Computed values

Task: estimate the HSE06+D3(BJ)//r2SCAN+rVV10 result for a 4-atom tungsten cluster on the α-cristobalite SiO2(101) surface functionalized with 4.9 NH2 groups per nm² (without surface reaction) (remark: the same calculation in r2SCAN+rVV10 missed its lab check; may include a change of the surface itself; rests on an intact structure that is metastable against reacting with the surface; the surface is metastable, as it has a lower form; the flat form isn't level).
Answer: energy of the heaped or upright form less the flat-lying form 0.62 eV

Task: estimate the PBEsol result for the clean Ti-terminated TiN(111) surface with an adsorbed Al_4 cluster (without surface reaction) (remark: the same calculation in r2SCAN+rVV10 missed its lab check; a larger cell may hold a lower, longer shape; the program warned about an electronic state; the slab's magnetism may be an artefact).
Answer: energy of the heaped or upright form less the flat-lying form 1.55 eV